Lu2 Ni1 Pt1 Sb2 (space group #160) by PW91 -> calculated bandgap 0.33 eV
ordered AlAs₀.₇₅P₀.₂₅ (space group #215) by LDA -> calculated bandgap 1.25 eV
W2Se3Te (space group Pmc21), sheet, 2 layers by HSE06@PBE -> calculated minimum direct band gap 1.500 eV
ordered Ga₀.₇₅Al₀.₂₅Sb (space group #160), Ti substituting for Ga (Ti(Ga)) (site 1 of 3), 1 in every 12 substituted by SevenNet-l3i5+D3(BJ) (machine-learned potential) -> ΔE_sub 0.62 eV